First-principles data

Crystal  Space group  Theory  Result
Ti2Ge  P63/mmc  r2SCAN+rVV10  mean linear thermal expansion coefficient at room temperature within the full quasi-harmonic approximation (r2SCAN) 9.9 10⁻⁶/K; fraction of the positive contribution to thermal expansion canceled by modes with negative Grüneisen parameters at room temperature (r2SCAN) 0.00 %; Young's modulus × (r2SCAN+vdW average linear CTE at room temperature)² 19.1 J/(m³ K²)
Mn(SeO3)2  P21/c  r2SCAN meta-GGA  mean linear thermal expansion coefficient at room temperature within the full quasi-harmonic approximation (r2SCAN) 9.5 10⁻⁶/K; fraction of the positive contribution to thermal expansion canceled by modes with negative Grüneisen parameters at room temperature (r2SCAN) 3 %
Cu2NiSnO4  P2/m, monoclinic  r2SCAN meta-GGA  mean linear thermal expansion coefficient at room temperature within the full quasi-harmonic approximation (r2SCAN) 5.8 10⁻⁶/K; fraction of the positive contribution to thermal expansion canceled by modes with negative Grüneisen parameters at room temperature (r2SCAN) 3 %
Ti2MoCu  Fm-3m, cubic  r2SCAN meta-GGA  mean linear thermal expansion coefficient at room temperature within the full quasi-harmonic approximation (r2SCAN) 8.7 10⁻⁶/K; fraction of the positive contribution to thermal expansion canceled by modes with negative Grüneisen parameters at room temperature (r2SCAN) 0.00 %; tensile modulus × squared mean CLTE (300 K, r2SCAN) 12.4 J/(m³ K²)